{"formula": "ordered CaPdAs0.75P0.25", "sg": "Fmm2, #42", "xc": "SOGGA", "remark": "doubtful: it includes the strain energy of another functional's geometry", "energy of mixing from CaPdAs and CaPdP in the P-6m2 structure [meV/atom]": 0.886}
{"formula": "ordered CaPdAs0.5P0.5", "sg": "Cm, #8", "xc": "PET-OMat-S (machine-learned potential)", "energy of mixing from CaPdAs and CaPdP in the P-6m2 structure [meV/atom]": 0.650}